DFT results

[r²SCAN] interstitial F at the coincidence interface of Al3Sc(111) with N-terminated WC-type TaN(0001), interfacial solute density of one atom per 0.87 nm², 1:4 surface cells in coincidence at 0°, TaN side strained by -1.6% and -1.6% (remark: not checked against measurements; an idealized interface, with no sites tried inside the TaN; the fracture surfaces are metastable; the conductor would break within itself first): free-surface segregation energy from an interstitial site in bulk Al3Sc (negative if bound) (solute on the Al3Sc fracture surface) = -2.57 eV